Simulation summary

| crystal | space group | case | functional | valence band maximum below the vacuum level [eV] |
|---|---|---|---|---|
| yttrium iron fluoride (YFeF6) | - | Co substituting for Fe (Co_Fe) in a sheet, dopant: Co, 16.7% | HSE12 | 11.0 |
| epsilon-InSe | - | nanosheet, 2 ML | HSE06@PBE | 6.0 |
| trigonal cadmium iodide (CdI2) | No. 164 | nanosheet, 1 ML | r²SCAN+D3(BJ) | 6.6 |
| monoclinic Co2 Ge3 O8 (100) | No. 12 | film thickness 4.8 Å | HISS | 6.9 |
| MgBeZn2O4 | I-42m | (100) surface, 8.8 Å film | GGA-PBEsol | 6.2 |
| magnesium mercury iodide (MgHgI2) | - | slab model of the (11-20) surface, slab thickness of about 8 Å, indexed in the ordered cell, I atoms nearest the surface replaced with Br | HISS | 5.4 |
| V2Se3 | - | sheet | r²SCAN+SOC | 5.1 |
| BaTiO3 | P21/m | (001) surface, 6.3 Å film | vdW-DF2 | 5.6 |
| hafnium zirconium titanium selenide (Hf2ZrTiSe8) | - | nanosheet | DFT-LDA | 5.8 |
| tetragonal francium hafnium telluride (Fr4HfTe4) | No. 121 | (110) slab, film thickness 5.5 Å | r²SCAN | 3.8 |
| tetragonal As4 Ga5 P1 (100) | No. 119 | film thickness 6.0 Å | HSE | 5.5 |
| monoclinic Br2 I1 Sc1 | No. 12 | nanosheet, 1 ML | DFT-LDA | 6.8 |